Calculated properties

## ZrO2:Ca (Pca2₁, 3.12% cation-site substitution, 1.56% of O sites vacant for charge balance), -3% biaxially strained (001) film, disorder represented by a single Zr31CaO63 SQS, concerted polarization flip along the tetragonal pathway
r²SCAN+rVV10 results
remark: not checked against measurements
polarisation switching barrier: 37.8 meV per formula unit
relative energy of the reversed state (initial state = 0, dopants not redistributed): 21.0 meV per formula unit
½ΔP on switching, c-axis component: 57.6 μC/cm²

## TaNiAs (space group Pnma), relaxed using the r2SCAN functional, b the shortest axis and c the longest
LAK results
areal ballistic conductance for transport normal to the (001) plane: 0.148 ×10¹⁵ S/m²
areal ballistic conductance for transport normal to the (100) plane: 0.156 ×10¹⁵ S/m²
areal ballistic conductance for transport normal to the (010) plane: 0.150 ×10¹⁵ S/m²
areal ballistic conductance for transport normal to the (110) plane: 0.153 ×10¹⁵ S/m²
areal ballistic conductance for transport normal to the (101) plane: 0.157 ×10¹⁵ S/m²
areal ballistic conductance for transport normal to the (011) plane: 0.149 ×10¹⁵ S/m²

## elementary step CH3N(C)CH2CN(CH)CH3* + * → CH3N(C)CH2CNCH3* + CH* on Ni(111)
optB88-vdW//rev-vdW-DF2 results
remark: not checked against measurements
energy of reaction with all species adsorbed separately: -0.84 eV

## milotaite (PdSbSe), geometry optimized at the r²SCAN level
r²SCAN + SOC + Boltzmann transport with a constant relaxation time results
remark: the same calculation in r2SCAN missed its lab check on Hall coefficients for a constant mean free path; the mean Hall coefficient's sign depends on the scattering that is assumed
ordinary low-field Hall coefficient RH at 295 K (negative for electrons): -8.53 ×10⁻¹⁰ m³/C

## 2H-WS2 (space group P6_3/mmc), Al incorporated on the W sublattice (AlW)
r²SCAN+rVV10 with HSE06 band edges results
remark: a lower state may be missing; the carriers may be the host's own; such peaks were too low in GaN; this method missed its lab check on levels
emission peak energy for radiative electron capture in charge state 0: 1.15 eV

## F⁻ + CH2Br⁺ ion-pair channel of gas-phase CH2FBr under electron impact
CCSD(T)//ωB97X-D3(BJ) results
remark: not checked against measurements
Eth (thermochemical, 0 K): 9.86 eV

## gas-phase dissociation As(vinyl)2 → As(vinyl) + C2H3
r²SCAN-D4//ωB97X-D3(BJ) results
remark: not checked against measurements
BDE(0 K): 2.97 eV

## gaseous NbO(OMe)2⁺, singlet, cation of: dimethoxooxoniobium
ωB97X-D3(BJ) results
ZPE correction: 2.394 eV

## scission of surface-bound CCN into surface-bound CN and a carbon adatom on the Al termination of Al3Ti(110)
harmonic transition-state theory on rev-vdW-DF2 results
remark: this method missed its lab check on barriers; a much lower path may exist
log10 of the forward rate constant in s⁻¹ at 200 °C: -7.0
log10 of the forward rate constant in s⁻¹ at 300 °C: -3.5
log10 of the forward rate constant in s⁻¹ at 400 °C: -1.0
log10 of the site-normalized backward rate constant in s⁻¹ at unit coverages, 300 °C: 6.8

## polar orthorhombic (Pca21) ZrO2 with Sc on 3.12% of the cation sites and F on 1.56% of the anion sites, zero stress, one Zr31ScO63F special quasirandom structure (SQS)
DFT-PBEsol results
remark: not checked against measurements
average ion-clamped dielectric constant ε∞: 5.47

## Ge(100)-(2×1) with one OH and one H on each dimer, all OH on the same side of the dimer row, etch step (*Ge)2(*GeH)Ge(OH) + HF(g) + H2O(g) → (*Ge)2(*GeH)GeF + H2O(g) + H2O(g) (HF replacing OH, with H2O as the proton's relay), at a site where one Ge atom starts bonded to O at 1.80, Ge at 2.44, Ge at 2.45, Ge at 2.51 Å, 1.28 nm² cell
HSE06-D3(BJ)//r²SCAN+rVV10 results
remark: r2SCAN+rVV10 missed its lab check on barriers
intrinsic barrier from the adsorbed state: 0.62 eV
TS energy relative to separated reactants: -0.70 eV
reverse barrier height referenced to the adsorbed products: 0.36 eV
effective activation energy Ea,eff (largest uphill climb from any state to a later one, desorption included): 1.08 eV

## Si(100)-2×1:H, with a single H on every dimer atom, reaction Si-H* + GeH4 → Si-GeH3* + H2, slab cell with a surface area of 1.18 nm²
r²SCAN+rVV10 results
remark: not checked against measurements
reaction energy (from the separated reactants to the separated products, with the product in its lowest form found): -0.30 eV

## O vacancy in amorphous In–Ga–Zn–O with a cation ratio In:Ga:Zn of 3:2:1, model 8 (174 atoms/cell)
HSE06 (relaxed in HSE06) + transition-state theory with r²SCAN prefactors results
remark: a learned potential made the glass; not checked against measurements
Arrhenius Ea of defect diffusivity D, charge +2, 100–400 °C: 1.40 eV
log10 of the frequency factor D0 for diffusion in cm²/s, charge +2, 100–400 °C: -1.7

## bare W(110) versus methylated amorphous SiO2 (SiOCH model) with 2.8 Si-CH3 per nm² and 1.4 OH per nm², initial uptake of bis(ethylcyclopentadienyl)ruthenium after the inhibitor butanal (100 Pa; a layer with a one-molecule gap in each cell wherever it stays), p_precursor = 10 Pa
transition-state theory on rev-vdW-DF2//r²SCAN+rVV10 (no better than guessing on published processes) results
remark: this method missed its lab check on sticking probabilities; first steps on ideal surfaces, not a film's selectivity; one patch of a glass that a learned potential made; the limits are for a further step that takes 1 s or no time; the slab may have a lower form; this approach missed its lab check on selectivity; uptake on SiOCH may be too high; uptake on W(110) may be too high
lower limit of log10 of the uptake-rate ratio W(110)/SiOCH at 150 °C: 16.8
upper limit of log10(R_W(110)/R_SiOCH) for uptake at 150 °C: 19.8

## a-Al2O3 slab with 7.2 surface OH per nm², Mo(CO)6 adsorbed on a full inhibitor layer of 1,2,4-triazole (bound by triazole + OH* → C2H2N3* + H2O; 2.7 per nm²), slab cell with a surface area of 1.11 nm²
transition-state theory on HSE06-D3(BJ)//r²SCAN+rVV10 results
remark: not checked against measurements; one patch of a glass that a learned potential made; the slab has a lower form; with estimated vibrations
Arrhenius parameter Ea of molecular desorption at 250 °C: 0.74 eV
log10(k_des/s⁻¹) for molecular desorption at 150 °C: 7.6
log10(k_des/s⁻¹) for molecular desorption at 250 °C: 9.3
log10(k_des/s⁻¹) for molecular desorption at 350 °C: 10.4

## gadolinium-doped wurtzite AlN (33.3% of cation sites), (0001) thin film, +2% epitaxial strain, one Al32Gd16N48 SQS supercell, lowest unconstrained path found for ferroelectric switching of 48 f.u.
DFT-r2SCAN results
remark: not checked against measurements
polarisation switching barrier: 26.2 meV per formula unit